Simulation summary

- Ru [P6₃/mmc], freestanding (101̄0) thin film (t = 3.05 nm), 26 atomic planes, both surfaces ending in Ru 0.78 Å above the adjacent plane as cut: RPBE on rescaled r2SCAN geometries (remark: functionals differ widely on its moments) highest atom-resolved magnetic moment 0.25 μB, min. on-site moment μ_min (negative if antiparallel to μ_max) -0.01 μB, sum of local magnetic moments per 26-atom cell 0.62 μB